rhombohedral Bi₂InTe₄ in R3̄m by r²SCAN+rVV10 => exfoliation energy 19.9 meV/Å², exfoliation energy 47 meV/atom, exfoliation energy from a better stacking 20.8 meV/Å², layer states at Fermi level 0.47 per eV per atom, layer work function 4.77 eV
monoclinic RbTlZrS₃ in P2₁/m by r²SCAN+rVV10 => exfoliation energy 25.1 meV/Å², exfoliation energy 65 meV/atom, layer ionisation energy 5.18 eV
rhombohedral Tl₂O in R3̄m by r²SCAN+rVV10 => exfoliation energy 23.1 meV/Å², exfoliation energy 82 meV/atom, exfoliation energy from a better stacking 23.2 meV/Å²
tetragonal BaCoSi in P4/nmm by r²SCAN+rVV10 => exfoliation energy 41.4 meV/Å², exfoliation energy 106 meV/atom, layer states at Fermi level 0.63 per eV per atom, layer work function 2.73 eV, layer net moment 0.49 μB per formula unit